Task: estimate the revPBE result for Ge substituting for Ga in Sc2GaAlO6 [R3] (1 in 4).
Answer: net spin magnetisation per cell 0.999 μ_B and maximum local spin moment 0.306 μ_B

Q: What does PBEsol give for a neutral N vacancy in chalcopyrite MgSiN2 [I-42d] (32-atom cell)?
A: The net spin magnetisation per cell is 0.926 μ_B and the maximum local spin moment is 0.112 μ_B.

Q: What does r2SCAN give for Sn substituting for Sb (next to 1 Al and 3 In) in In2Al3Sb2As3 [Cm] (1 in 6) (remark: doubtful: the moment doesn't fit the electron count, so bands are partly filled on this k-mesh)?
A: The net spin magnetisation per cell is 0.556 μ_B and the maximum local spin moment is 0.093 μ_B.

Task: estimate the BLYP result for the point defect Co_In in delafossite copper indium oxide (1 in every 7 substituted).
Answer: net spin magnetisation per cell 3.988 μ_B and maximum local spin moment 2.775 μ_B

Q: What does rev-vdW-DF2 give for a neutral C interstitial in C [Fmmm] (24-atom cell) (remark: doubtful: the moment doesn't fit the electron count, so bands are partly filled on this k-mesh)?
A: The net spin magnetisation per cell is 0.721 μ_B and the maximum local spin moment is 0.074 μ_B.

Q: What does HSEsol give for the point defect La_Ca in α-calcium dihydride (1 in every 8 substituted) (remark: doubtful)?
A: The net spin magnetisation per cell is 0.500 μ_B and the maximum local spin moment is 0.095 μ_B.

Task: estimate the r2SCAN result for the point defect N_O (4-fold site) in SnSiO4 [#65] (12.5% N doping).
Answer: net spin magnetisation per cell 1 μ_B and maximum local spin moment 0.673 μ_B

Q: What does PBE give for the point defect Vac_Y (q = 0) in LaYAl2O6 [#155] (cell size N_atoms = 40)?
A: The net spin magnetisation per cell is 2.997 μ_B and the maximum local spin moment is 0.268 μ_B.

Task: estimate the PBEsol result for a vanadium dopant on a Sn site (site 2 of 3) in HfSn3O8 [#47] (1 in every 6 substituted).
Answer: net spin magnetisation per cell 1 μ_B and maximum local spin moment 0.947 μ_B

Q: What does r2SCAN give for the point defect As_S (next to 2 Zr) in CaZrS3 (calcium zirconium sulfide) [#62] (1 in every 24 substituted) (remark: doubtful)?
A: The net spin magnetisation per cell is 1 μ_B and the maximum local spin moment is 0.306 μ_B.

Q: What does PBE+D3(BJ) give for the point defect Hg_Ga (next to 1 Ga and 3 Se) in InGa3Se3S [#156] (8.33% Hg doping) (remark: doubtful)?
A: The net spin magnetisation per cell is 0.220 μ_B and the maximum local spin moment is 0.016 μ_B.

Q: What does PBE give for C substituting for N (site 1 of 3) in Ga4Al2N3P3 [P3m1] (11.1% C) (remark: doubtful)?
A: The net spin magnetisation per cell is 0.002 μ_B and the maximum local spin moment is 0.001 μ_B.

Q: What does PBE give for the point defect Vac_Li (q = 0) in LiC [#71] (cell size N_atoms = 32)?
A: The net spin magnetisation per cell is 0.999 μ_B and the maximum local spin moment is 0.080 μ_B.

Q: What does PBE give for a neutral F interstitial in stishovite (SiO2) [P42/mnm] (24-atom cell)?
A: The net spin magnetisation per cell is 1 μ_B and the maximum local spin moment is 0.513 μ_B.

Q: What does r2SCAN give for the point defect Vac_Sr (q = 0) (site 2 of 2) in Sr4MgZnN4 [#65] (cell size N_atoms = 30) (remark: doubtful: the moment doesn't fit the electron count, so bands are partly filled on this k-mesh)?
A: The net spin magnetisation per cell is 1.829 μ_B and the maximum local spin moment is 0.347 μ_B.

Task: estimate the PBE+D3(BJ) result for the point defect Al_Pb in TiPb2S6 [#164] (1 in every 8 substituted) (remark: doubtful: the moment doesn't fit the electron count, so bands are partly filled on this k-mesh).
Answer: net spin magnetisation per cell 0.504 μ_B and maximum local spin moment 0.018 μ_B

Task: estimate the LDA result for the point defect Bi_Ge in beta-germanium(IV) nitride (1 in every 12 substituted) (remark: doubtful).
Answer: net spin magnetisation per cell 0.478 μ_B and maximum local spin moment 0.068 μ_B

Task: estimate the PBEsol result for the point defect Vac_B (q = 0) in BaInBO3F2 [#190] (cell size N_atoms = 48).
Answer: net spin magnetisation per cell 2.921 μ_B and maximum local spin moment 0.653 μ_B

Q: What does PBE give for the point defect F_O in Ba3BAsO3 [#194] (16.7% F doping) (remark: doubtful: the moment doesn't fit the electron count, so bands are partly filled on this k-mesh)?
A: The net spin magnetisation per cell is 0.744 μ_B and the maximum local spin moment is 0.034 μ_B.

Task: estimate the PBEsol result for Sb substituting for S (next to 4 Zn) in HgZn3S2Se2 [Amm2] (12.5% Sb) (remark: doubtful: a missing or small moment may come from starting with too little spin, or none).
Answer: net spin magnetisation per cell 0.102 μ_B and maximum local spin moment 0.012 μ_B

Q: What does SCAN give for the point defect N_O (next to 2 Ca and 2 Zn) in CaZn3O4 [#38] (25% N doping)?
A: The net spin magnetisation per cell is 1 μ_B and the maximum local spin moment is 0.310 μ_B.

Task: estimate the PBEsol result for the point defect Mn_Si in Ge7Si [#156] (1 in every 4 substituted) (remark: doubtful: the moment doesn't fit the electron count, so bands are partly filled on this k-mesh).
Answer: net spin magnetisation per cell 3.223 μ_B and maximum local spin moment 3.119 μ_B

Task: estimate the PBE result for the point defect Co_Si (site 1 of 3) in SiGe [#156] (1 in every 12 substituted) (remark: doubtful: the moment doesn't fit the electron count, so bands are partly filled on this k-mesh).
Answer: net spin magnetisation per cell 0.778 μ_B and maximum local spin moment 0.637 μ_B

Q: What does WC give for the point defect Al_P (q = 0) (site 1 of 3) in Al4P3As [#6] (cell size N_atoms = 32)?
A: The net spin magnetisation per cell is 1.999 μ_B and the maximum local spin moment is 0.576 μ_B.